Calculated properties

Within hybrid DFT (HSE06), C substituting for N (4-fold site) in LaTaN2O (P21/m) (1 in 12) is found to have a theoretical maximum gap around the Fermi energy of 1.533 eV, a theoretical energy gap between occupied and unoccupied states of 1.533 eV, a net spin magnetisation per cell of 1 μB and a largest local spin magnetic moment μ$_{spin}$ of 0.480 μB. When undoped LaTaN2O (perovskite) is measured, the optical gap is 2.0 eV (powder, from absorption onset wavelength, diffuse reflectance). SrSiO$_3$ (P-1, #2) was studied in r2SCAN+rVV10, where its theoretical maximum gap around the Fermi energy equals 5.117 eV and its theoretical energy gap between occupied and unoccupied states equals 5.117 eV.